DFT results

CdPuF5 (C2/c) by DFT-r2SCAN → average electron effective mass 22.00 m_0
Sr2CeUO6 (P21/c) by r2SCAN+U → average electron effective mass 2.50 m_0
C15H21BrO (P21) by r2SCAN+rVV10 → average electron effective mass 6.70 m_0
Sr2H3F (Pmc21) by DFT-r2SCAN → average electron effective mass 1.20 m_0
Fr2Li2P2S6 (C2/m) by r2SCAN+rVV10 → average electron effective mass 0.80 m_0
C19H13ClO (Pc) by r2SCAN+rVV10 → average electron effective mass 8.30 m_0
RbKF2 (R-3m) by DFT-r2SCAN → average electron effective mass 0.51 m_0
Rb2LiCoO4 (Fddd) by r2SCAN+U → average electron effective mass 16.00 m_0